Compound, Space group, Case, Theory, Remark, Result
β-Ga2O3 (C2/m) with Zr on 8.33% of the Ga sites (3.2×10²¹ cm⁻³), -, "periodic array of neutral dopants, site beside 6 O, at the undoped r2SCAN lattice, no spin-orbit coupling", LAK on r2SCAN geometries, not checked against measurements, "Bloch character of the unfolded band at the Fermi energy 52 %; proportion of the band's wavefunction weight on Zr sites at E = EF 29 %; site-projected band weight at the Fermi surface (replaced atom, before doping) 4.0 %"
InGaZnO4 in the amorphous state, -, "O atom (bonded to 2 Ga and 1 Zn; 3.32 Å from the defect) at interstitial H (charge +1; as a hydroxyl; nearest metals Zn at 2.3 Å, In at 2.5 Å, Zn at 2.6 Å, Ga at 2.6 Å and Zn at 2.8 Å)", r2SCAN, "not checked against measurements; a learned potential made the glass; without the cell's charged background, about 0.2 eV higher per unit of positive charge; with the core hole its sign may differ", initial-state oxygen 1s core-electron binding energy minus its mean value in the film without defects -0.06 eV; initial-state O 1s core-level shift (CLS) from the same atom's binding energy in the pristine structure -0.04 eV
saturated AlN(10-10) with one Al–NH2 bond per topmost Al and one N–H bond per topmost N, -, "band of the antisymmetric Mo-O stretch of O bonded to Mo (mixed with the twist of NH2 bonded to Al and Mo; one mode per cell) at the reacting site after the step N-H* + MoO2Cl2 → N-MoO2Cl* + HCl, slab model with a cell area of 0.9 nm²", rev-vdW-DF2, the product may have lower forms, harmonic frequency 864 cm^-1
SiCl4 adsorbed on the hydroxylated (1-102) surface of α-Al2O3 carrying 4.1 terminal and 4.1 bridging OH per nm², -, "coverage 0.82 × 10¹⁴ cm⁻², molecular state", RPBE-D3//r2SCAN+rVV10, "not checked against measurements; at best metastable, as a reacted form is lower in r2SCAN+rVV10", E_ads (negative for stable adsorption) -0.83 eV
gas-phase reaction Ru(EtCp)2 + HF → Ru(EtCp)F + EtCpH, -, -, ωB97M-V//PBE0-D3(BJ), not checked against measurements, ΔH_rxn at 298 K 248.4 kJ mol⁻¹; reaction Gibbs free energy at 298 K and 1 bar 225 kJ mol⁻¹; reaction Gibbs free energy at 500 K and 1 bar 209 kJ mol⁻¹; reaction Gibbs free energy at 700 K and 1 bar 195 kJ mol⁻¹
two-atom system of uncharged Li and B in free space, -, "lowest electronic state found, relative to the separated-atom limit", scalar-relativistic CCSD(T), not checked against measurements, interaction potential at an internuclear distance of 0.25 Å 307.2 eV; interaction potential at an internuclear distance of 0.3 Å 212.3 eV; interaction potential at an internuclear distance of 0.35 Å 150.1 eV; interaction potential at an internuclear distance of 0.4 Å 108.2 eV; interaction potential at an internuclear distance of 0.45 Å 79.61 eV; interaction potential at an internuclear distance of 0.5 Å 59.73 eV
"Al at the Ru/TiN coincidence phase boundary, (0001) plane of Ru against the N-terminated (111) plane of TiN", -, "1 solute per 1.01 nm², 16:13 surface unit cell match, twist angle 13.9°, TiN strain 0.3% and 0.3%", PBEsol, "the same calculation in r2SCAN missed its lab check; an idealized interface, with no sites tried inside the TiN", "Rice-Wang change in cleavage work per impurity atom (negative when embrittling), impurity left on the TiN side of the cleaved interface -0.78 eV"
B3-type Al0.75Sc0.25N:Ti with cation-site occupancies of 12.5% Ti and 4.17% compensating vacancies, -, "relaxed lattice parameters and positions (zero stress), one Al28Sc12Ti6N48 SQS, no configurational averaging", r2SCAN, not checked against measurements, relative energy with respect to the wurtzite phase 113.0 meV per formula unit
TiReSi, P-62m, r2SCAN structure, r2SCAN + SOC, -, areal ballistic conductance for transport normal to the (0001) plane 0.302 ×10¹⁵ S/m²; areal ballistic conductance for transport normal to the (10-10) plane 0.129 ×10¹⁵ S/m²; areal ballistic conductance for transport normal to the (11-20) plane 0.133 ×10¹⁵ S/m²; areal ballistic conductance for transport normal to the (10-11) plane 0.276 ×10¹⁵ S/m²
free-standing (110) slab of nonpolar orthorhombic (Pbcn) HfO2 with 4 cation layers, -, "4.9 x 5.7 x 5.2 Å reference cell for hkl, uncovered surfaces", r2SCAN+rVV10, the same calculation in HSE06 missed its lab check; the k-mesh can miss a band edge, mean bulk-based ionization potential (IP) of the top and bottom surfaces 7.07 eV
adsorbed atomic Br on Si-terminated TaSi2(10-12), -, -, r2SCAN+rVV10//rev-vdW-DF2, the same calculation in rev-vdW-DF2 missed its lab check, adsorption energy (negative values indicate binding) -3.28 eV; energy of formation from HBr(g) and H2(g) -1.59 eV
RhAl (rhodium aluminide), "Pm-3m, No. 221", "anti-site disordering, chemical long-range order 0.75 on a scale from 0 for random to 1 for ordered, stationary atoms, mean over directions", r2SCAN + Kubo-Greenwood on PBEsol geometries, not checked against measurements, ρ_res 190 μΩ cm